## hexagonal CdPb(11-20) surface [P-6m2], 8.5 Å film
DFT (PBE) results
remark: doubtful
D(E) averaged from about 0.2 eV below to about 0.2 eV above E_F: 0.492 states/eV per atom

## Au [Fm-3m], (111) surface, 4.7 Å film
PBE+SOC results
D(E) averaged from about 0.2 eV below to about 0.2 eV above E_F: 0.327 states/eV per atom

## Mo, (001)-oriented film, about 8 Å thick, with Nb for the outermost Mo
MS2 results
D(E) averaged from about 0.2 eV below to about 0.2 eV above E_F: 1.073 states/eV per atom

## rhombohedral Ni₃S₂(10-11) surface, 12.2 Å film
DFT (PBEsol) results
D(E) averaged from about 0.2 eV below to about 0.2 eV above E_F: 0.527 states/eV per atom